{"compound": "NiZn6", "space_group": "Cmcm", "system": "Al substituting for Zn (next to 2 Ni and 7 Zn), 1 in 24", "method": "HISS", "density of states within about 0.4 eV of the Fermi energy [states/eV per atom]": 0.189}
{"compound": "tetragonal hafnium copper germanide HfCuGe₂(101)", "space_group": "P4/nmm, No. 129", "system": "film 6.9 angstroms in thickness", "method": "r²SCAN", "density of states within about 0.2 eV of the Fermi energy [states/eV per atom]": 0.562}
{"compound": "HfTaC2", "space_group": "P4/nmm", "method": "r²SCAN+SOC", "remark": "doubtful: it includes the strain energy of another functional's geometry", "enthalpy of formation [eV/atom]": -0.9}
{"compound": "Ti6ZnAs2", "space_group": "P-62m", "system": "(10-10) surface, 17.8 Å film", "method": "LDA", "density of states within about 0.2 eV of the Fermi energy [states/eV per atom]": 1.062}
{"compound": "monoclinic Si₈CGe₇", "space_group": "Cm, No. 8", "system": "B-on-Si substitution (B_Si) (site 6 of 6), 1 out of 24", "method": "r²SCAN", "lattice parameter along the a axis [Å]": 12.52, "b-axis lattice constant [Å]": 7.551, "c lattice constant [Å]": 9.039, "average distance from the dopant atom to the nearest neighboring atom [Å]": 1.772, "ΔV/V (per-atom volumes) [%]": -1.694}
{"compound": "ZrPtPd4", "space_group": "F-43m", "method": "TM", "density of states within about 0.4 eV of the Fermi energy [states/eV per atom]": 0.653}
{"compound": "C40 CrSi2", "space_group": "P6222", "system": "neutral Si vacancy, 27-atom cell", "method": "optB88-vdW", "remark": "doubtful: the moment doesn't fit the electron count, so bands are partly filled on this k-mesh", "calculated ε(lowest unoccupied) − ε(highest occupied) [eV]": 0.000}
{"compound": "tetragonal CuZrGeAs(100)", "space_group": "P4/nmm, No. 129", "system": "film 7.4 angstroms in thickness", "method": "PET-OMat-S (machine-learned potential)", "surface formation energy [J m-2]": 1.4}